First-principles data

Compound, Space group, System, experiment, Method, Remark, Result
zinc germanium arsenide (ZnGeAs2), "P-4m2, tetragonal", -, -, HSE06 hybrid DFT, doubtful: it includes the strain energy of another functional's geometry, relative energy E_rel (reference: I-42d structure) 30.62 meV/atom
GaSbO4, C2/m, on the lattice of ScSbO4, -, SCAN+rVV10, -, computed lowest direct bandgap 1.141 eV
S3TeZr4, "Pmm2, orthorhombic", -, -, DFT (PBEsol), -, mean density of states in a window of roughly ±0.4 eV centred on EF 0.430 states/eV per atom; isotropic shear modulus μ (Hill approximation) 78.55 GPa; E_Hill 197.0 GPa; maximum zone-centre vibrational frequency of the computational cell 353.9 cm-1; Hill-averaged Poisson ratio 0.254; aggregate compressional wave velocity VP 6.036 km/s
Hf2NSc, "P6_3/mmc, hexagonal", -1.2% uniaxial deformation along [11-20], -, r2SCAN meta-GGA, -, mean density of states in a window of roughly ±0.2 eV centred on EF 0.832 states/eV per atom; total energy per atom referenced to zero strain 1.912 meV/atom; tension-positive uniaxial stress -2.844 GPa
RuRh2Ag, P3m1, -, -, MS2, -, mean density of states in a window of roughly ±0.2 eV centred on EF 1.349 states/eV per atom; ⟨vF⟩ 2.995 10⁵ m/s
aluminum niobate (AlNbO4), "I-4m2, tetragonal", -, -, PET-OMat-S+D3(BJ) (machine-learned potential), -, cell volume per atom 12 Å³ per atom
NbMo4, R-3m, -, -, PET-OMat-S (machine-learned potential), -, E_f -0.1 eV per atom
Cd4SSe4Zn, "Imm2, orthorhombic", shear strain of +4.5% between the [100] and [010] directions, -, DFT (PBEsol), without LO-TO splitting, highest phonon wavenumber at q = 0 (without LO–TO splitting) 267 cm-1
sudovikovite (platinum diselenide), -, +1.5% uniaxial deformation along [11-20], -, LAK, -, mean density of states in a window of roughly ±0.2 eV centred on EF 0.112 states/eV per atom
S3Se3Y4, "Pmc2_1, orthorhombic", -, -, TM, -, hole conductivity effective mass (directional harmonic mean) 0.959 mₑ
Pd2Zn3, "P-3m1, trigonal", -, -, HSE06 hybrid DFT, -, lowest zone-centre optic mode frequency (negative when imaginary) 96.67 cm-1
Co2FeIr6Zr3, "C2/m, monoclinic", -, -, r2SCAN meta-GGA, not the ground state; doubtful: it relaxed to a cell whose proportions differ from the given one's by over 8%, K0 227 GPa
Ca2IrSi, "Amm2, orthorhombic", -, -, LAK, -, cell volume per atom 24 Å³ per atom
MgO, Fm-3m, +0.8% uniaxial strain along [110], "unstrained MgO (rock-salt, Fm-3m): band gap = 8.0 eV (approximate value)", QSGW, -, computed lowest direct bandgap 8.896 eV
carbon dioxide (CO2), "C2, monoclinic", -, "CO2 (solid, Pa-3): refractive index = 1.41 (at 589 nm)", N12, -, mean high-frequency relative permittivity 2.783; n∞ (orientational average) 1.668
AgCl6CsSn, "P312, trigonal", -, -, SCAN, doubtful: it includes the strain energy of another functional's geometry, E_f -1.3 eV per atom
F2H4KNa5, "Cmmm, orthorhombic", -, -, HSE06 hybrid DFT, -, CBM effective mass 1.00 mₑ
copper(I) tetracyanoborate (CuBC4N4), "P-43m, cubic", (111) in-plane biaxial strain of +1.2%, -, DFT (PBEsol), without LO-TO splitting, highest phonon wavenumber at q = 0 (without LO–TO splitting) 2262 cm-1
AlF6Y, "Fm-3m, cubic", "+3% equibiaxial strain in (001), other strain components zero", -, BLYP, -, lowest zone-centre optic mode frequency (negative when imaginary) 78.27 cm-1; mean high-frequency relative permittivity 1.920; n∞ (orientational average) 1.386; birefringence Δn (ne − no) -0.005
NScV2, "Cmmm, orthorhombic", -, -, r2SCAN meta-GGA, -, "mean density of states in a window of roughly ±0.2 eV centred on EF 0.834 states/eV per atom; ⟨vF⟩ 2.585 10⁵ m/s; ħω_p (directional average) 3.855 eV; product of resistivity and electron mean free path, averaged over directions 11.60 10⁻¹⁶ Ω m²"
Ca2N3Ta, "C2/c, monoclinic", -, -, HSE06 hybrid DFT, -, cell volume per atom 15 Å³ per atom
Mo2Se2Te4W, "P3m1, trigonal", (0001) in-plane biaxial strain of +1%, -, DFT-LDA, -, cell volume per atom 23 Å³ per atom
PtSSn, "Pca2_1, orthorhombic", -, -, HSE06 hybrid DFT, doubtful: it includes the strain energy of another functional's geometry, E_f -0.7 eV per atom
CNNbZr, "Pmma, orthorhombic", -, -, r2SCAN meta-GGA, -, E_f -1.2 eV per atom